Simulation summary

Formula & Symmetry & Functional & Hole effective mass (harmonic mean over directions) [m0] \\
\hline
antifluorite sodium selenide & Fm$\bar{3}$m, #225 & PBEsol+SOC & 0.686 \\